DFT results

When TaAl [P-6m2, #187] is calculated with DFT-PBEsol, the energy of formation is -0.18 eV per atom. In experiments on TaAl (phase not stated), the formation enthalpy is -19.2 kcal/mol (298 K).
When ScSi<sub>2</sub>VO<sub>8</sub> [I-4m2, #119] is calculated with DFT-PBE, the energy of formation is -2.56 eV per atom.
When Sn2SeTe3 [P3m1] is calculated with PET-OMat-S (machine-learned potential) (remark: doubtful: it includes the strain energy of another functional's geometry), the energy of formation is -0.07 eV per atom.
When CoCuSbP [P3m1] is calculated with DFT-PBE, the energy of formation is -0.09 eV per atom.
When Ga<sub>3</sub>PAs<sub>2</sub> [P3m1, #156] is calculated with DFT-PBEsol, the energy of formation is -0.34 eV per atom.
When Pb<sub>2</sub>TiRuO<sub>6</sub> [P4/mmm, #123] is calculated with DFT-PBE (remark: doubtful: it includes the strain energy of another functional's geometry), the energy of formation is -1.64 eV per atom.
We ran rSCAN on HgBr [Fm-3m, #225] (remark: doubtful: it includes the strain energy of another functional's geometry) and found that its energy of formation is -0.29 eV per atom. When Hg2Br2 (I4/mmm) is measured, the formation enthalpy is -206.7 kJ/mol (298 K).
We ran RPBE on GeTi<sub>3</sub>O<sub>8</sub> [P3, #143] and found that its energy of formation is -2.59 eV per atom.